First-principles data

When an Al atom (in C4H10Al; bonded to 2 C, and to Ge of the surface) of reacted AlEt3 (split into C4H10Al (on Ge) and C2H5 (on Si)) on uncovered (100) face of Si0.5Ge0.5, reconstructed into asymmetric dimers with primitive (2×2) periodicity (adsorbate coverage of 0.82 per nm²) is calculated with r²SCAN on r²SCAN+rVV10 geometries (remark: one random arrangement of the alloy; other products may be lower), the ground-state partial charge on Al from Bader analysis is 2.08 e, the Bader charge on Al in the core-hole state, including the charge of the hole is 1.49 e and the increase in the adsorbate's Bader electron population with the core hole (an overestimate of the charge transfer) is 1.02.
We ran r²SCAN+rVV10 on a 3-atom W cluster on bare WC(0001), ending in W (lowest-energy structure found, unreacted with the surface) (remark: this method missed its lab check) and found that its energy per atom to break the cluster up completely into isolated adatoms on the surface is 0.38 eV, its energy required to detach a single atom from the cluster onto the bare surface as an isolated adatom is 0.76 eV, its E/atom above the bulk metal is 1.84 eV and its cohesive energy per atom of the adsorbed cluster, including its bonding to the surface, vs. free atoms (positive = bound) is 6.51 eV.
When the gas-phase reaction Al(CH3CH(CH2)CH3)F2 → Al(CH3)F2 + CH3CHCH2 is calculated with CCSD(T)//PBE0-D3(BJ) (remark: the same calculation in ωB97M-V missed its lab check), the reaction enthalpy Δ_rH at T = 298 K is 76.2 kJ/mol.
We ran r2SCAN on the (10-12) CTB in hexagonal yttrium (Y) (P6_3/mmc, hexagonal) (remark: not checked against measurements) and found that its fault energy per unit area is 117 mJ/m².
When the aqueous-phase reaction of HF2⁻/NH4⁺ with the low-k OSG model cluster Si(OSiH3)2(CH3)–OSiH3 that breaks the Si–O bond (extra explicit H2O: 3, etchant: 1 mol/L, preassociated, mechanism: associative) is calculated with B3LYP-D4/C-PCM (remark: this method missed its lab check), the free-energy increase ΔG at 25 °C between the two states identified by ωB97M-V as setting the barrier is 75.3 kJ/mol.
We ran harmonic transition-state theory on rev-vdW-DF2 on the surface reaction CH3C(CH2)C(CH2)(CH3)O* + O* ⟶ CH3C(CH)C(CH2)(CH3)O* + OH* on the Ru(0001) slab (remark: this method missed its lab check on barriers) and found that its log10 of the forward rate coefficient in s⁻¹ per surface site at 200 °C, for unit coverages of the reactants is -2.0, its log10 of the forward rate coefficient in s⁻¹ per surface site at 300 °C, for unit coverages of the reactants is 0.7, its log10 of the forward rate coefficient in s⁻¹ per surface site at 400 °C, for unit coverages of the reactants is 2.6 and its log10 of the site-normalized backward rate constant in s⁻¹ at unit coverages, 300 °C is 3.6.
We ran HSE06-D3(BJ)//r²SCAN+rVV10 on the reaction O-GaEt2* + H2O → O-GaEt(OH)* + C2H6 (co-reactant's ligand exchange; following O-H* + GaEt3 → O-GaEt2* + C2H6; the grafted Ga is bonded to one O and one OH of the surface) on α-cristobalite SiO2(101) surface with a single-silanol density of 4.9 nm⁻² (in-plane supercell area 1.63 nm²) (remark: r2SCAN+rVV10 missed its lab check on barriers) and found that its forward reaction barrier from the adsorbed state is 1.24 eV, its E_TS relative to separated reactants is 0.34 eV and its E_b,rev referenced to the adsorbed products is 1.22 eV.
We ran HSE06 ΔSCF on an N atom (bonded to 1 Al at 1.83 Å and 3 Ga at 1.93 to 1.96 Å; 1.1 Å into the GaN from the interface at the N face (000-1) of GaN) in a stack of Al2O3 film on the GaN(0001) substrate (remark: atoms' shifts narrowly missed their lab check; one small model of the interface; the glass has partly ordered) and found that its N 1s core-level shift with respect to the mean binding energy in the GaN interior is -0.03 eV.
We ran r2SCAN on an O atom (bonded to 1 In, 1 Ga and 2 Zn; 3.75 Å from the defect) at interstitial H (charge +1; as a hydroxyl; nearest metals Zn at 2.3 Å, Ga at 2.5 Å, In at 2.6 Å, Zn at 2.8 Å and In at 2.9 Å) in low-density amorphous InGaZnO4 (5.53 g/cm³) (remark: not checked against measurements; a learned potential made the glass; without the cell's charged background, about 0.2 eV higher per unit of positive charge; with the core hole its sign may differ) and found that its initial-state O 1s core-level binding energy shift relative to the O average in the defect-free film is 0.26 eV and its initial-state chemical shift of the O 1s XPS binding energy from the same atom's defect-free value is 0.00 eV.
When Mg on the Zn site (Mg_Zn) in zinc(II) oxide (ZnO) (charge state q = 0) is calculated with r²SCAN + T-matrix (remark: not checked against measurements), the phonon-scattering resonance frequency f_res is 5.5 THz.
We ran B3LYP-D4/C-PCM on the third intermediate in the aqueous cleavage of the Si-N bond of Si(NH2)2F-NHSiH3 (a cluster model of silicon nitride) by water (helped by H3PO4) (3 further explicit waters, etchant at 1 mol/L, associative path; at this point: adduct) and found that its length of the Si–N bond to the leaving group is 1.796 angstrom.
We ran HSE06-D3(BJ)//r²SCAN+rVV10 on the etch step (*Ge)(*GeH)2GeH + H2O(g) + H2O(g) → (*Ge)(*GeH)2Ge(OH) + H2(g) + H2O(g) (H2O replacing H, with a second H2O as the proton's relay) on hydrogen-terminated germanium (110) with one Ge-H bond per top-layer atom (A_cell = 1.36 nm²) (remark: its k-points omit Γ, so the gap may be too wide) and found that its slab LUMO energy vs. vacuum after reaction, with any gas-phase product removed is -2.83 eV.
We ran r2SCAN on an O atom (neighbours Ga at 1.87 Å (which has 4 O), Zn at 2.01 Å (5 O), In at 2.14 Å (4 O); 5.27 Å from the defect) at an O vacancy holding one H (charge 0; as H on metal; the missing O was bonded to 2 Ga and 1 Zn; nearest metals Ga at 1.9 Å, Zn at 1.9 Å, Ga at 2.5 Å, Ga at 3.2 Å and In at 3.4 Å) in amorphous In-Ga-Zn oxide (In:Ga:Zn = 1:3:2) (remark: not checked against measurements; a learned potential made the glass; this form is never the stable one in HSE06) and found that its isotropic component of the ¹⁷O hyperfine tensor is -107 MHz, its ¹⁷O hyperfine tensor eigenvalue closest to zero is -89.0 MHz, its ¹⁷O hyperfine coupling A_yy (intermediate-magnitude principal value) is -89.0 MHz and its ¹⁷O HFC tensor principal value of greatest magnitude is -142 MHz.
When an interstitial N atom (N_i) in monoclinic hafnia (P2_1/c, monoclinic) (net magnetization 0 μB (q = +1), 1 μB (q = 0), metastable geometry for q = 0) is calculated with DD-r²SCAN (remark: depends on the cell's size; such values missed their lab check), the Franck–Condon energy E_FC in final charge state +1, from the ground-state geometry of initial charge state 0 is 1.07 eV, the electron–phonon coupling strength (Huang–Rhys factor) in charge state +1, from the geometry of charge state 0 is 26, the effective phonon energy ħΩ in charge state +1, along the +1/0 configuration coordinate is 35 meV and the effective phonon energy ħΩ in charge state 0, along the +1/0 configuration coordinate is 31 meV.
We ran HISS on P on the N site (P_N) in beta-silicon nitride (N site type: 3 × Si at mean 1.74 Å, spin polarization 0 μB at q = 0 and 1 μB at q = -1) (remark: one charge is never the lowest (negative U); such values missed their lab check) and found that its E_abs for electron photoemission to the conduction band from q = -1 (vertical) is 2.75 eV and its vertical emission energy for radiative hole capture at charge state -1 is 3.88 eV.
We ran ωB97X-D3(BJ) on the gas-phase protolysis RuCl4 + CH3OH → Ru(CH3O)Cl3 + HCl (remark: a ground state's spin is unsure) and found that its length of the first reactant's ruthenium–chlorine bond undergoing reaction is 2.16 angstrom, its Mayer bond order (MBO) of the reactive Ru–Cl bond in the first reactant is 1.10 and its first reactant's Hirshfeld charge on ruthenium is 0.51 e.